First-principles data

1. Sc2Sb [I4/mmm, No. 139]: r2SCAN absorption of a small sphere in water (400 to 700 nm) 12 μm²/μm³, absorption of a small sphere in water (700 to 1350 nm) 9.1 μm²/μm³
2. Sc6SnSe3S2 [C2/m]: r2SCAN absorption of a small sphere in water (400 to 700 nm) 26 μm²/μm³, absorption of a small sphere in water (700 to 1350 nm) 11 μm²/μm³
3. BaPtSn2 [R-3m]: r2SCAN absorption of a small sphere in water (400 to 700 nm) 17 μm²/μm³, absorption of a small sphere in water (700 to 1350 nm) 7.8 μm²/μm³
4. Rh4Ir3Cu [C2/m]: r2SCAN absorption of a small sphere in water (400 to 700 nm) 6.6 μm²/μm³, absorption of a small sphere in water (700 to 1350 nm) 1.3 μm²/μm³
5. YPtSi3 [I4mm, No. 107]: r2SCAN absorption of a small sphere in water (400 to 700 nm) 11 μm²/μm³, absorption of a small sphere in water (700 to 1350 nm) 4.8 μm²/μm³
6. LaPtAu [C2/m, No. 12]: r2SCAN absorption of a small sphere in water (400 to 700 nm) 14 μm²/μm³, absorption of a small sphere in water (700 to 1350 nm) 7.6 μm²/μm³
7. Mg3Pt3CuZn2 [P-62m, No. 189]: r2SCAN absorption of a small sphere in water (400 to 700 nm) 19 μm²/μm³, absorption of a small sphere in water (700 to 1350 nm) 5.3 μm²/μm³
8. Cu2PSe3 [Imm2, No. 44]: r2SCAN absorption of a small sphere in water (400 to 700 nm) 11 μm²/μm³, absorption of a small sphere in water (700 to 1350 nm) 4.8 μm²/μm³
9. Ca2MgPd4Sb3 [P-4m2, No. 115]: r2SCAN absorption of a small sphere in water (400 to 700 nm) 26 μm²/μm³, absorption of a small sphere in water (700 to 1350 nm) 8.5 μm²/μm³
10. Zr12Zn3Al [P4/mmm, No. 123]: r2SCAN absorption of a small sphere in water (400 to 700 nm) 15 μm²/μm³, absorption of a small sphere in water (700 to 1350 nm) 3.8 μm²/μm³
11. FeZn3 [Pm-3m]: r2SCAN absorption of a small sphere in water (400 to 700 nm) 16 μm²/μm³, absorption of a small sphere in water (700 to 1350 nm) 8.8 μm²/μm³
12. Y3MgIr2 [P4/mmm, No. 123]: r2SCAN absorption of a small sphere in water (400 to 700 nm) 23 μm²/μm³, absorption of a small sphere in water (700 to 1350 nm) 6.8 μm²/μm³